Computed values

At the r2SCAN molecular dynamics level, the recoil ejection of Cl from the surface of reconstructed a-SiO₂ surface with OH, further modified with 2.8 HCl per nm² (kick along the outward normal to the Cl atom, which has no covalent bonds to the surface and lies 0.25 Å below the highest atom, 1.45 nm² cell at 0 K, one trajectory after a recoil of 1.915 eV) (remark: may be off, as the trajectory didn't conserve energy well; a learned potential made the glass) shows a ΔE_pot at 185.8 fs of 1.30 eV and a ΔE_pot at 233.8 fs of 1.43 eV.
At the r2SCAN molecular dynamics level, one impact of a neutral 25 eV O atom on Cu(111) without adsorbates (normal impact, aim point at in-plane distances of 0.71 and 1.90 Å from two outermost-layer Cu atoms, sample at 0 K, depths referenced to the topmost host atom, negative outward) (remark: the total energy wasn't well conserved; one trajectory, not a mean) shows a ΔE_pot at 93 fs of 9.32 eV and a ΔE_pot at 514.3 fs of 3.37 eV.
At the r2SCAN molecular dynamics level, the recoil ejection of Cl from the surface of (100) surface of molybdenum, initially bare, with 20.2 chlorine atoms added per square nanometer (one trajectory with 5.484 eV imparted along the outward normal to Cl lying 2.27 Å below the uppermost atom and held to the surface by 1 Cl-Mo bond, 0.79 nm² surface cell at 0 K) shows a ΔE_pot at 80.87 fs of 2.70 eV, a ΔE_pot at 96.6 fs of 2.95 eV, a ΔE_pot at 113.69 fs of 3.11 eV, a ΔE_pot at 132.02 fs of 3.41 eV and a ΔE_pot at 151.3 fs of 3.59 eV.
At the r2SCAN molecular dynamics level, the recoil ejection of WCl2 from the surface of (110) surface of tungsten, initially bare, with 7.1 chlorine atoms added per square nanometer (outward-normal kick to the whole WCl₂ group incl. shared ligands, 10 W-W and 4 Cl-W bonds to the surface, W 1.93 Å below the highest atom, 0.85 nm² cell, 0 K, single trajectory at 11.87 eV recoil) shows a ΔE_pot at 17.2 fs of 1.52 eV, a ΔE_pot at 36.1 fs of 3.30 eV, a ΔE_pot at 60.17 fs of 5.10 eV, a ΔE_pot at 84.88 fs of 6.47 eV, a ΔE_pot at 114.19 fs of 8.02 eV and a ΔE_pot at 154.38 fs of 9.15 eV.
According to r2SCAN molecular dynamics, the recoil ejection of GeF from the surface of HF-modified Ge(100) (1.6 HF nm⁻² added to the bare p(2×2) buckled-dimer surface) (6.676 eV center-of-mass recoil of GeF along the outward normal, with its Ge atom 1.68 Å below the highest atom and 3 Ge-Ge bonds to the substrate, cell area 1.28 nm², T = 0 K, one trajectory) has a ΔE_pot at 14.8 fs of 0.80 eV, a ΔE_pot at 29.8 fs of 2.18 eV, a ΔE_pot at 47.8 fs of 3.16 eV, a ΔE_pot at 67.3 fs of 3.58 eV, a ΔE_pot at 89.8 fs of 3.87 eV and a ΔE_pot at 115.3 fs of 4.29 eV.
At the r2SCAN molecular dynamics level, the recoil ejection of HfF4 from the surface of rearranged form of fluorinated monoclinic HfO2(-111), with F, then modified (O replaced by 2 F: 4.6 per nm²) (single trajectory, E_recoil = 4.253 eV, whole-group kick of HfF₄ (shared ligands counted) outward along the normal, 2 Hf-F + 2 F-Hf anchoring bonds, Hf depth 1.26 Å below the highest atom, 1.31 nm² cell at 0 K) (remark: may be off, as the trajectory didn't conserve energy well) shows a ΔE_pot at 32.04 fs of 1.04 eV, a ΔE_pot at 71.04 fs of 2.14 eV, a ΔE_pot at 119.04 fs of 2.62 eV, a ΔE_pot at 185.04 fs of 2.96 eV, a ΔE_pot at 263.04 fs of 3.25 eV and a ΔE_pot at 359.03 fs of 3.28 eV.
According to r2SCAN molecular dynamics, the recoil ejection of AlF from the surface of (111) surface of aluminum, initially bare, with 10.9 fluorine atoms added per square nanometer (8.323 eV center-of-mass recoil of AlF along the outward normal, with its Al atom 1.55 Å below the highest atom and 4 Al-F bonds to the substrate, cell area 0.83 nm², T = 0 K, one trajectory) has a ΔE_pot at 9.01 fs of 1.68 eV, a ΔE_pot at 21.26 fs of 4.58 eV, a ΔE_pot at 36.84 fs of 5.02 eV, a ΔE_pot at 59.1 fs of 4.93 eV, a ΔE_pot at 86.66 fs of 5.39 eV and a ΔE_pot at 119.35 fs of 6.64 eV.
According to r2SCAN molecular dynamics, one impact of a neutral 50 eV Ar atom on Si(111), with one CH3 on each top Si atom (incident along the normal, on a line that passes 1.03 Å from H 2.3 Å above the top and 1.30 Å from H 2.3 Å above the top, slab at 0 K, depths below the host's highest atom, negative above it) (remark: one trajectory, not a mean) has a ΔE_pot at 0.8 fs of -0.02 eV, a ΔE_pot at 5 fs of 0.18 eV, a ΔE_pot at 9.2 fs of 1.51 eV, a ΔE_pot at 13.5 fs of 5.03 eV, a ΔE_pot at 18 fs of 7.99 eV and a ΔE_pot at 22.7 fs of 7.41 eV.